We ran r2SCAN on HSE06 geometries on Cu on Ti's site in anatase TiO2 (I41/amd) (charge -1, spin 1, about D2d symmetry, nucleus: Ti with 6 O at 1.87 to 1.98 Å, 3.74 Å from the atom with the most spin, mean of 4 alike) (remark: not checked against measurements) and found that its ⁴⁷Ti QCC is -9.21 MHz.